Computed values

crystal, space group, system, theory, remark, result
beta-tungsten monoboride, "Cmcm, No. 63", c < a < b setting, r²SCAN + Boltzmann transport with electron-phonon scattering, this method missed its lab check, "ρph along the a axis at 295 K 16.3 μΩ cm; phonon-limited electrical resistivity along b at 295 K 12.2 μΩ cm; electron-phonon resistivity at 295 K along [001] 11.2 μΩ cm; phonon-limited resistivity 3/Tr(σ) at 295 K 12.9 μΩ cm; carrier mean free path of the electrons at 295 K, as the ρλ product over the electron-phonon resistivity 5.61 nm"
rock-salt nickel hydride, -, -, r²SCAN + Boltzmann transport with electron-phonon scattering, this method missed its lab check, "phonon-limited electrical resistivity at 295 K 4.74 μΩ cm; carrier mean free path of the electrons at 295 K, as the ρλ product over the electron-phonon resistivity 14.7 nm"
Cu3Al, Pmmn, with the a axis shorter than b, r²SCAN + Boltzmann transport, this method missed its lab check, "ρph along the a axis at 295 K 3.47 μΩ cm; phonon-limited electrical resistivity along b at 295 K 5.17 μΩ cm; electron-phonon resistivity at 295 K along [001] 5.15 μΩ cm; phonon-limited electrical resistivity at 295 K, averaged over directions 4.44 μΩ cm"
Ca2MgPt2, "Immm, No. 71", -, PBEsol + Boltzmann transport, the same calculation in r2SCAN missed its lab check, "ρph along the a axis at 295 K 7.81 μΩ cm; phonon-limited electrical resistivity along b at 295 K 8.21 μΩ cm; electron-phonon resistivity at 295 K along [001] 11.9 μΩ cm; phonon-limited electrical resistivity at 295 K, averaged over directions 8.99 μΩ cm"
1T-HfTe2, P-3m1, -, PBEsol + Boltzmann transport with electron-phonon scattering, "the same calculation in r2SCAN missed its lab check; without dispersion, so weakly bound layers or chains may lie too far apart; it has a gap, or nearly one, in some functional, so may be no metal; the lattice has imaginary phonons at 295 K in one or more functionals; the phonons aren't converged", "ρph along the a axis at 295 K 51.9 μΩ cm; electron-phonon resistivity at 295 K along [001] 116 μΩ cm; phonon-limited resistivity 3/Tr(σ) at 295 K 63.6 μΩ cm; carrier mean free path of the electrons at 295 K, as the ρλ product over the electron-phonon resistivity 5.69 nm"
delta-Pd2Al3, -, -, RPBE + Boltzmann transport, the same calculation in r2SCAN missed its lab check, "ρph along the a axis at 295 K 6.49 μΩ cm; electron-phonon resistivity at 295 K along [001] 8.82 μΩ cm; phonon-limited electrical resistivity at 295 K, averaged over directions 7.12 μΩ cm"
rock-salt titanium carbide, -, -, RPBE + Boltzmann transport, the same calculation in r2SCAN missed its lab check, phonon-limited electrical resistivity at 295 K 13.7 μΩ cm; phonon-limited electrical resistivity at 373 K 20.0 μΩ cm; phonon-limited electrical resistivity at 673 K 42.7 μΩ cm
anti-rutile dititanium nitride, -, -, PBEsol + Boltzmann transport, the same calculation in r2SCAN missed its lab check, "ρph along the a axis at 295 K 31.0 μΩ cm; electron-phonon resistivity at 295 K along [001] 11.8 μΩ cm; phonon-limited electrical resistivity at 295 K, averaged over directions 20.1 μΩ cm"
antiperovskite Sc3AlC, -, -, r²SCAN + Boltzmann transport with electron-phonon scattering, "this method missed its lab check; its Fermi surface is small, so slight doping could change this greatly", "phonon-limited electrical resistivity at 295 K 31.8 μΩ cm; carrier mean free path of the electrons at 295 K, as the ρλ product over the electron-phonon resistivity 51.5 nm"
nickel monoboride, "Cmcm, No. 63", -, r²SCAN + Boltzmann transport, this method missed its lab check, "ρph along the a axis at 295 K 11.6 μΩ cm; phonon-limited electrical resistivity along b at 295 K 9.34 μΩ cm; electron-phonon resistivity at 295 K along [001] 8.17 μΩ cm; phonon-limited electrical resistivity at 295 K, averaged over directions 9.51 μΩ cm"
LiCu2Ge, Fm-3m, -, RPBE + Boltzmann transport with electron-phonon scattering, the same calculation in r2SCAN missed its lab check, "phonon-limited electrical resistivity at 295 K 8.42 μΩ cm; carrier mean free path of the electrons at 295 K, as the ρλ product over the electron-phonon resistivity 11.7 nm"
PdAl2, "Fm-3m, No. 225", -, r²SCAN with spin–orbit coupling + Boltzmann transport, the same calculation in r2SCAN missed its lab check, phonon-limited electrical resistivity at 295 K 6.38 μΩ cm; phonon-limited electrical resistivity at 373 K 8.28 μΩ cm; phonon-limited electrical resistivity at 673 K 15.4 μΩ cm
CrB-type ZrAl, -, -, RPBE + Boltzmann transport, the same calculation in r2SCAN missed its lab check, "ρph along the a axis at 295 K 21.1 μΩ cm; phonon-limited electrical resistivity along b at 295 K 55.7 μΩ cm; electron-phonon resistivity at 295 K along [001] 46.8 μΩ cm; phonon-limited electrical resistivity at 295 K, averaged over directions 34.6 μΩ cm"
AuCu3-type YSn3, Pm-3m, -, PBEsol + Boltzmann transport, the same calculation in r2SCAN missed its lab check; the phonons aren't converged; the mean free path is too short for Boltzmann transport to be reliable, phonon-limited electrical resistivity at 295 K 21.3 μΩ cm; phonon-limited electrical resistivity at 373 K 27.0 μΩ cm; phonon-limited electrical resistivity at 673 K 48.9 μΩ cm
B2 LuMg, Pm-3m, -, RPBE + Boltzmann transport with electron-phonon scattering, the same calculation in r2SCAN missed its lab check, "phonon-limited electrical resistivity at 295 K 20.4 μΩ cm; carrier mean free path of the electrons at 295 K, as the ρλ product over the electron-phonon resistivity 5.39 nm"
CsCl-type LiPb, -, -, PBEsol + Boltzmann transport with electron-phonon scattering, the same calculation in r2SCAN missed its lab check; the lattice has imaginary phonons at 295 K in one or more functionals; the phonons aren't converged, "phonon-limited electrical resistivity at 295 K 12.7 μΩ cm; carrier mean free path of the electrons at 295 K, as the ρλ product over the electron-phonon resistivity 6.55 nm"